Calculated properties

Task: estimate the ωB97M-V/SMD//B3LYP-D4 result for the aqueous cleavage of the Si-F bond of Si(OSiH3)(OH)2-F (a cluster model of fluorinated SiO2) by acid hydrolysis with H3O⁺ (3 further explicit waters, etchant at 1 mol/L, associative path) (remark: this method missed its lab check; probably too high, as the hydronium must stay beside the bond).
Answer: Gibbs energy of the reactant complex relative to the separated reactants (25 °C) 32.5 kJ/mol, Gibbs energy of the first transition state relative to the separated reactants (Si-O forms, 25 °C) 65.0 kJ/mol, Gibbs energy of the first intermediate relative to the separated reactants (adduct, 25 °C) 61.0 kJ/mol, Gibbs energy of the second transition state relative to the separated reactants (H transfer, 25 °C) 87.9 kJ/mol, Gibbs energy of the second intermediate relative to the separated reactants (adduct, 25 °C) 82.7 kJ/mol and Gibbs energy of the third transition state relative to the separated reactants (Si-F breaks and H transfer, 25 °C) 101.4 kJ/mol

Task: estimate the HSE06 + Boltzmann transport with a constant mean free path result for MgZn2-type KPb2 (r2SCAN structure) (remark: the same calculation in r2SCAN missed its lab check).
Answer: apparent carrier density from the size of the mean Hall coefficient at 295 K 4.16 ×10²² cm⁻³ and Hall mobility at 295 K per nm of mean free path 0.675 cm²/(V s)

Task: estimate the HSE06 ΔSCF on r²SCAN geometries result for an In atom (neighbours O at 2.03, 2.07, 2.09 and 2.10 Å; nearest metal Zn at 3.23 Å; 2.64 Å from the defect) at interstitial H (charge +1; as a hydroxyl; nearest metals Zn at 2.5 Å, Zn at 2.6 Å, In at 2.6 Å, In at 2.6 Å and In at 2.8 Å) in non-crystalline In–Ga–Zn oxide with [In]:[Ga]:[Zn] = 5:1:6 (remark: not checked against measurements; a learned potential made the glass; without the cell's charged background, about 0.2 eV higher per unit of positive charge).
Answer: core-level In 3d binding-energy shift (relative to its element's mean in the defect-free film) 0.91 eV

Task: estimate the ωB97M-V/SMD//B3LYP-D4 with no outer waters result for the aqueous conversion of [Y(H2PO4)(H2O)7]²⁺ (square antiprismatic, singlet, ligand bound by 1 phosphoryl O, protonated at phosphoryl O ×2) to [Y(H2PO4)(H2O)6]²⁺ (capped trigonal prismatic, singlet, ligand bound by 1 phosphoryl O, protonated at phosphoryl O ×2) (balanced by liquid water; ligand, in any protonation state: phosphate) (remark: not checked against measurements).
Answer: standard Gibbs energy change at 25 °C 3.4 kJ/mol